Simulation summary

r2SCAN predicts that Nb₂FeNiSn₂ (space group I4̄2d, #122) has a shear modulus of 81.8 GPa, a Young's modulus of 210 GPa, a Poisson ratio of 0.29, a density of 8.47 g/cm³, a hydrostatic bulk modulus of 164 GPa and a universal anisotropy index of 0.20. r2SCAN predicts that ScNbO₄ (space group Pnc2, #30) has a shear modulus of 70.0 GPa, a Young's modulus of 184 GPa, a Poisson ratio of 0.32, a density of 4.78 g/cm³, a hydrostatic bulk modulus of 164 GPa and a universal anisotropy index of 0.44. r²SCAN+U predicts that MnTi₂O₅ (space group C2/c, #15) has a shear modulus of 76.4 GPa, a Young's modulus of 200 GPa, a Poisson ratio of 0.31, a density of 4.34 g/cm³, a hydrostatic bulk modulus of 175 GPa and a universal anisotropy index of 0.22. r2SCAN gives Li₃Sc(BO₃)₂ (space group P2₁/c, #14) a shear modulus of 53.9 GPa, a Young's modulus of 137 GPa, a Poisson ratio of 0.27, a density of 2.65 g/cm³, a hydrostatic bulk modulus of 98.1 GPa and a universal anisotropy index of 0.61. r2SCAN gives TiCrSb (space group Pnma) a shear modulus of 46.0 GPa, a Young's modulus of 119 GPa, a Poisson ratio of 0.29, a density of 6.71 g/cm³, a hydrostatic bulk modulus of 93.4 GPa and a universal anisotropy index of 0.30. r2SCAN gives ScMnRu (space group Imma) a shear modulus of 50.4 GPa, a Young's modulus of 134 GPa, a Poisson ratio of 0.33, a density of 6.88 g/cm³, a hydrostatic bulk modulus of 131 GPa and a universal anisotropy index of 0.52. r2SCAN gives Dy2Cu(SO4)2(TeO3)2 (space group P-1) a shear modulus of 36.7 GPa, a Young's modulus of 91.5 GPa, a Poisson ratio of 0.25, a density of 5.54 g/cm³, a hydrostatic bulk modulus of 58.7 GPa and a universal anisotropy index of 0.69. r2SCAN gives NiPt₃Ga (space group Cmcm, #63) a shear modulus of 73.8 GPa, a Young's modulus of 200 GPa, a Poisson ratio of 0.35, a density of 16.8 g/cm³, a hydrostatic bulk modulus of 227 GPa and a universal anisotropy index of 0.51. r²SCAN+rVV10 gives WMoSeS₃ (space group P3m1, #156) a shear modulus of 40.3 GPa, a Young's modulus of 98.0 GPa, a Poisson ratio of 0.22, a density of 6.73 g/cm³, a hydrostatic bulk modulus of 40.7 GPa and a universal anisotropy index of 5.4. r2SCAN gives HfTi4Ru (space group C2/m) a shear modulus of 71.7 GPa, a Young's modulus of 183 GPa, a Poisson ratio of 0.28, a density of 7.65 g/cm³, a hydrostatic bulk modulus of 139 GPa and a universal anisotropy index of 0.04. r²SCAN+U gives ZnCoTe₃O₈ (space group C2, #5) a shear modulus of 24.8 GPa, a Young's modulus of 64.1 GPa, a Poisson ratio of 0.29, a density of 5.51 g/cm³, a hydrostatic bulk modulus of 51.1 GPa and a universal anisotropy index of 0.86. r2SCAN predicts that Sc3RhGa3 (space group C2/m) has a shear modulus of 43.5 GPa, a Young's modulus of 113 GPa, a Poisson ratio of 0.30, a density of 5.64 g/cm³, a hydrostatic bulk modulus of 95.0 GPa and a universal anisotropy index of 0.81. r2SCAN gives TiV₃In₂C₂ (space group P3m1, #156) a shear modulus of 106 GPa, a Young's modulus of 253 GPa, a Poisson ratio of 0.20, a density of 6.89 g/cm³, a hydrostatic bulk modulus of 140 GPa and a universal anisotropy index of 0.10. r²SCAN+rVV10 gives SrBr₂ (space group Pnma, #62) a shear modulus of 10.9 GPa, a Young's modulus of 28.2 GPa, a Poisson ratio of 0.30, a density of 4.02 g/cm³, a hydrostatic bulk modulus of 23.0 GPa and a universal anisotropy index of 0.19. Measurements on SrBr2 (tetragonal, P4/n) find a density of 4.216 g/cm³ (298 K). r2SCAN gives Mn₃GaN (space group Pm3̄m, #221) a shear modulus of 66.6 GPa, a Young's modulus of 165 GPa, a Poisson ratio of 0.24, a density of 6.48 g/cm³, a hydrostatic bulk modulus of 106 GPa and a universal anisotropy index of 0.21. r2SCAN predicts that Ca₃Ni₄Zn₂ (space group C2/m, #12) has a shear modulus of 31.1 GPa, a Young's modulus of 81.4 GPa, a Poisson ratio of 0.31, a density of 4.91 g/cm³, a hydrostatic bulk modulus of 70.0 GPa and a universal anisotropy index of 0.91. r2SCAN gives Ni₂₁Sn₂P₆ (space group Fm3̄m, #225) a shear modulus of 61.6 GPa, a Young's modulus of 168 GPa, a Poisson ratio of 0.36, a density of 8.25 g/cm³, a hydrostatic bulk modulus of 204 GPa and a universal anisotropy index of 0.00. In experiments on it, the density is 7.996 g/cm³ (C6Cr23 type, single crystal, X-ray density). r²SCAN+rVV10 predicts that Cu₂ZrTe₃ (space group C2/m, #12) has a shear modulus of 25.7 GPa, a Young's modulus of 65.5 GPa, a Poisson ratio of 0.28, a density of 6.70 g/cm³, a hydrostatic bulk modulus of 47.5 GPa and a universal anisotropy index of 0.36. r2SCAN predicts that La₂AlSn (space group P2₁/m, #11) has a shear modulus of 34.2 GPa, a Young's modulus of 85.0 GPa, a Poisson ratio of 0.24, a density of 5.65 g/cm³, a hydrostatic bulk modulus of 55.3 GPa and a universal anisotropy index of 0.58. r2SCAN gives BaCa₂LaIn₄ (space group R3̄m, #166) a shear modulus of 18.9 GPa, a Young's modulus of 48.4 GPa, a Poisson ratio of 0.28, a density of 5.35 g/cm³, a hydrostatic bulk modulus of 36.1 GPa and a universal anisotropy index of 2.0. r2SCAN gives BeZnGe2As4 (space group I-4) a shear modulus of 50.6 GPa, a Young's modulus of 123 GPa, a Poisson ratio of 0.22, a density of 5.10 g/cm³, a hydrostatic bulk modulus of 73.3 GPa and a universal anisotropy index of 0.38. r2SCAN gives Ca₅Al₂Sb (space group I4/mcm, #140) a shear modulus of 20.1 GPa, a Young's modulus of 50.0 GPa, a Poisson ratio of 0.25, a density of 2.55 g/cm³, a hydrostatic bulk modulus of 32.1 GPa and a universal anisotropy index of 1.1. r2SCAN predicts that L12 FePt₃ has a shear modulus of 95.6 GPa, a Young's modulus of 254 GPa, a Poisson ratio of 0.33, a density of 18.2 g/cm³, a hydrostatic bulk modulus of 250 GPa and a universal anisotropy index of 0.38. When it is measured, the density is 18.42 g/cm³ (isoferroplatinum, calculated from X-ray cell). r2SCAN gives La₂Ga₃Ge (space group Pmm2, #25) a shear modulus of 57.8 GPa, a Young's modulus of 138 GPa, a Poisson ratio of 0.19, a density of 6.58 g/cm³, a hydrostatic bulk modulus of 74.3 GPa and a universal anisotropy index of 0.15.